Task: estimate the PBEsol on rescaled r2SCAN geometries result for a self-supporting film (orientation (111), thickness 0.41 nm) of NiAl (nickel monoaluminide) [Pm-3m, cubic] (5-atomic-layer slab, Al termination on both surfaces, 300 K, current ∥ [10-1]) (remark: not checked against measurements).
Answer: ballistic-limit G/W (chemical potential shift Δμ = -0.2 eV) 6.21 G₀/nm, ballistic-limit G/W (chemical potential shift Δμ = -0.1 eV) 5.67 G₀/nm, ballistic-limit G/W (chemical potential shift Δμ = +0.1 eV) 4.11 G₀/nm and ballistic-limit G/W (chemical potential shift Δμ = +0.2 eV) 3.32 G₀/nm

Q: What does rev-vdW-DF2 give for substitutional Mo at the Ti site 4.7 Å below the Si-terminated C54-TiSi2(111) surface (crystal axes a, b, c in order of increasing length) (remark: this method missed its lab check on pure metals; the clean surface is partly reconstructed)?
A: The E_f(Mo_Ti) with respect to solid Mo and Ti is 0.39 eV.

Task: estimate the r²SCAN result for an O vacancy in amorphous In-Zn oxide (In:Zn = 1:3) (153-atom sample no. 6, Fermi level at the conduction band minimum, against ½O2) (remark: a learned potential made the glass; not checked against measurements; corrected for the glass's own relaxation).
Answer: combined formation (lowest) and long-range migration energy, E_f + Eb, in the +2 charge state 2.73 eV

Q: What does r2SCAN+rVV10 give for the reaction Mo(CO)6 → Mo(CO)5* + CO at a full inhibitor layer of butyltrihydroxysilane (bound by Si(nBu)(OH)3 + H* → SiC4H11O2* + H2O; 2.8 per nm²), less one molecule per cell, on amorphous SiO2 surface with an OH density of 4.1 nm⁻² (lateral cell area: 1.45 nm²) (remark: not checked against measurements; an unconfirmed saddle; one patch of a glass that a learned potential made; the slab has a lower form)?
A: The apparent barrier (transition state vs. separated reactants) is 0.56 eV, the activation energy Ea referenced to the adsorbed state is 1.35 eV and the inhibitor-induced shift in transition-state energy (inhibited minus uninhibited surface, each at its best site) is 0.19 eV.

Q: What does r2SCAN+rVV10 give for HfCl4 adsorbed on TiN(111), with a full layer of O in the places of the next N (coverage 1.08 per nm², intact) (remark: not checked against measurements; an idealized termination; at best metastable, as a reacted form is lower in r2SCAN+rVV10)?
A: The E_ads (negative for stable adsorption) is -0.49 eV.

Task: estimate the ωB97X-D3(BJ) result for the formation of NiHCl(PF3)3 from Ni(PF3)3 and HCl by gas-phase oxidative addition (remark: the path may end in a higher isomer of the product).
Answer: Hirshfeld (stockholder) charge of nickel in the product -0.15 e

Task: estimate the B2GP-PLYP-D3(BJ)//ωB97X-D3(BJ) result for the gas-phase ion-pair formation e⁻ + SnMe2(tBu) → SnMe(tBu)⁺ + CH3⁻ + e⁻ (remark: not checked against measurements).
Answer: thermochemical threshold at 0 K 8.83 eV

Task: estimate the HSE result for vanadium in an interstitial position in c-elemental silicon (minimum-energy configuration at every charge state) (remark: the spin is unsure).
Answer: one third of the trace of the isotropic elastic dipole tensor, Tr(P)/3, in the 0 charge state (positive if the defect expands the lattice) 2.7 eV

Q: What does ωB97X-D3(BJ) give for gaseous SiCpMe2 (name: (cyclopentadienyl)dimethylsilicon)?
A: The zero-point energy EZP is 4.303 eV.

Task: estimate the r²SCAN result for a Zn atom (neighbours O at 1.87, 1.96 and 1.98 Å; nearest metal Ga at 2.78 Å; 1.92 Å from the defect) at an O vacancy (charge +1; the missing O was bonded to 2 In and 1 Zn; nearest metals Zn at 1.9 Å, In at 2.0 Å, In at 2.0 Å, Ga at 3.3 Å and Zn at 3.6 Å) in a-InGaZnO4 (cooling rate 3 K/ps) (remark: a learned potential made the glass; this form is never the stable one in HSE06).
Answer: local s spin magnetization inside the PAW sphere 0.016 electrons, p component of the local spin magnetization in the PAW sphere 0.021 electrons and spin-up minus spin-down d occupation in the atom's PAW sphere 0.012 electrons

Task: estimate the optB88-vdW//rev-vdW-DF2 result for the splitting of surface-bound PF into surface-bound F and P atoms on (10-11)-oriented, Si-terminated hexagonal MoSi2 (remark: the same calculation in rev-vdW-DF2 missed its lab check).
Answer: barrier height from the adsorbed reactant to the transition state 0.32 eV

Task: estimate the r2SCAN+rVV10 result for SiH2I2 on an amorphous Al2O3 film surface with [OH] = 7.2 nm⁻² (undissociated, 0.90 molecules/nm²) (remark: not checked against measurements; partly dissociated, with a bond stretched by over 18%; one small patch, and a learned potential made the glass; the surface is metastable, as it has a lower form; a bond of the surface opens).
Answer: E_ads (negative for stable adsorption) -1.36 eV